* α-cristobalite SiO2(101) slab terminated by 4.9 single Si–OH groups per nm² of surface, etch step (*O)3SiBr + HF(g) + H2O(g) → (*O)2SiBrF + *OH + H2O(g) (HF breaking the Si-O back bond, with H2O as the proton's relay), 1.63 nm² cell: r2SCAN+rVV10 (remark: this method missed its lab check on barriers) ΔE‡ relative to the adsorbed reactants 1.44 eV, transition-state energy relative to the separated reactants 0.04 eV, activation barrier in the backward direction from an intermediate 0.36 eV
* unpassivated, adsorbate-free Ge(001) surface, 2×1, reaction GaCl3(g) → GaCl2* + Cl* (dissociative adsorption; the two halves go to opposite ends of two neighbouring dimers) at whichever two nearby dimer atoms give the lowest path (bare Ge and bare Ge), 2.56 nm² cell: rev-vdW-DF2//r2SCAN+rVV10 (remark: r2SCAN+rVV10 missed its lab check on barriers; a higher saddle may lie on the way; a lower path may exist) forward reaction barrier from the adsorbed state 0.46 eV, transition-state energy relative to the separated reactants -1.52 eV
* otherwise H-covered Si(001)-2×1, reaction SiH3CH3(g) → SiH2CH3* + H* (dissociative adsorption) at the two atoms of one dimer (bare Si and bare Si), 2.36 nm² cell: r2SCAN+rVV10 (remark: this method missed its lab check on barriers) forward reaction barrier from the adsorbed state 0.22 eV, transition-state energy relative to the separated reactants -0.25 eV, reverse activation barrier E_a(rev) 2.17 eV
* β-Si3N4(0001) with 6.0 NH2 and 6.0 NH per nm², etch step (*N)Si(OH)3 + HCOOH(g) → *NH + Si(OCHO)(OH)3(g) (HCOOH breaking the last Si-N back bond; once the site has reacted with 2 H2O), 1.50 nm² cell: ωB97M-V//r2SCAN+rVV10 (remark: r2SCAN+rVV10 missed its lab check on barriers) intrinsic barrier from the adsorbed state 1.59 eV, transition-state energy relative to the separated reactants 0.77 eV, reverse barrier from the adsorbed products 1.92 eV
* Si0.5Ge0.5(100)-(2×1), with one F on each dimer atom, etch step F(g) → F (on its neighbour Ge), with none of the surface's bonds parted (the first reaction of F• near the Ge-Ge back bond of (*Ge)GeF3; once the site has reacted with 2 F2), 1.22 nm² cell: rev-vdW-DF2//r2SCAN+rVV10 (remark: r2SCAN+rVV10 missed its lab check on barriers; a barrierless path may exist; a lower path may exist; another bond may react more easily; its electronic state is in doubt; one random arrangement of the alloy; semilocal DFT tends to lower or remove radicals' barriers; the etchant has already bound at the start; the saddle may be that of another motion) ΔE‡ relative to the initial state 0.75 eV, transition-state energy relative to the separated reactants -3.24 eV
* clean molybdenum (110) surface, reaction [C4H9O3P]H* + MoCl5 → [C4H9O3P]MoCl4* + HCl at a full inhibitor layer of butylphosphonic acid (bound by BuPO3H2 → PC4H10O3* + ½ H2; 5.9 per nm²), 1.54 nm² cell: optB88-vdW//r2SCAN+rVV10 (remark: not checked against measurements; from a constrained structure, not a true saddle; the adsorbed precursor is ionized, so this holds only at about one per cell) transition-state energy relative to the adsorbed state 5.03 eV
* hydroxyl-covered α-Al2O3(0001) surface bearing 15.3 bridging OH groups nm⁻², reaction O-H* + ZrCl4 → O-ZrCl3* + HCl (first ligand exchange), 1.37 nm² cell: r2SCAN+rVV10 (remark: this method missed its lab check on barriers) forward reaction barrier from the adsorbed state 1.16 eV, transition-state energy relative to the separated reactants -1.53 eV
* otherwise H-covered 4H-SiC(000-1), reaction C3H8(g) → CH(CH3)2* + H* (dissociative adsorption) at two neighbouring top atoms (bare C and bare C), 0.98 nm² cell: HSE06-D3(BJ)//r2SCAN+rVV10 (remark: r2SCAN+rVV10 missed its lab check on barriers; a lower path may exist; a spin crossing wasn't calculated) forward reaction barrier from the adsorbed state 0.48 eV, transition-state energy relative to the separated reactants 0.08 eV, reverse activation barrier E_a(rev) 3.31 eV, overall activation energy, largest rise from any state to a later one 0.48 eV
* bare TiN(100) surface, reaction [C5H4N]* + Ru(EtCp)2 → EtCp* + [C5H4N]Ru(EtCp)* (Ru(EtCp)2 = bis(ethylcyclopentadienyl)ruthenium) at a full inhibitor layer of pyridine (bound by pyridine → C5H4N* + ½ H2; 4.5 per nm²), less one molecule per cell,, 1.78 nm² cell: r2SCAN+rVV10 (remark: not checked against measurements; a structure isn't fully relaxed; from a constrained structure, not a true saddle; its electronic state is in doubt) transition-state energy relative to the adsorbed state 6.09 eV
* amorphous Si2N2O with 1.7 NH2, 3.4 OH and 3.4 NH per nm², etch step (*NH)2(*O)SiF + HF(g) → (*NH)2SiF2 + *OH (HF breaking the Si-O back bond), at the Si that starts bonded to F at 1.59, O at 1.64, N at 1.69 and N at 1.71 Å, whose 1.64 Å bond breaks, 1.18 nm² cell: rev-vdW-DF2//r2SCAN+rVV10 (remark: r2SCAN+rVV10 missed its lab check on barriers; its edge-sharing tetrahedra may be unusually reactive; one patch of a glass that a learned potential made; one site of one small amorphous model; the surface is metastable, as it has a lower form) ΔE‡ relative to the adsorbed reactants 1.28 eV, transition-state energy relative to the separated reactants 0.86 eV, backward barrier 1.49 eV
* clean tungsten (110) surface, reaction benzotriazole → C6H5N3* (with its ring open), 1.13 nm² cell: RPBE//r2SCAN+rVV10 (remark: r2SCAN+rVV10 missed its lab check on barriers) transition-state energy relative to the adsorbed state 0.08 eV, transition-state energy relative to the separated reactants -1.35 eV
* Ir(111) with 5.9 Cl/nm² on the terrace, etch step *IrCl3 + *Cl → IrCl4(g) (the Ir is an adatom, and takes Cl from the terrace), 1.02 nm² cell: r2SCAN+rVV10 (remark: not checked against measurements) E_act 0.49 eV, reverse barrier from the adsorbed products 0.05 eV